Calculated properties

Crystal	Space group	Case	Theory	Remark	Result
TiB2	P6/mmm	interstitial C, another low site, C next to 2 B and 3 Ti, 1.61 Å from the nearest ideal B site	r²SCAN	-	partial charge on carbon from Bader analysis -1.88 e; Bader atomic volume of carbon 8.9 Å^3
m-hafnium(IV) oxide	-	barium replacing hafnium neighboring a hydrogen interstitial defect (Ba_Hf–H_i), charge 0, spin 1/2, about C1 symmetry, nucleus: Hf with 7 O at 2.00 to 2.77 Å, 2.77 Å from the atom with the most spin	PBEsol on HSE06 geometries	this charge is never the stable one	spin density integrated over the atom's Voronoi cell -0.005 electrons